Calculated properties

crystal; space group; method; result
Ga2Ni4FeMn; #123; DFT (PBEsol); "ρ 8.786 g cm⁻³; mean nearest-neighbour (NN) spacing 2.495 angstrom; a-axis lattice constant 3.691 angstrom; unit-cell edge length c 6.729 angstrom; average distance from the Ni site to its 12 nearest neighbors 2.535 angstrom"
Al2AgS4; #111; DFT (r2SCAN); "ρ 3.122 g cm⁻³; mean nearest-neighbour (NN) spacing 2.298 angstrom; a-axis lattice constant 5.058 angstrom; unit-cell edge length c 6.029 angstrom; average distance from the S site to its 3 nearest neighbors 2.344 angstrom"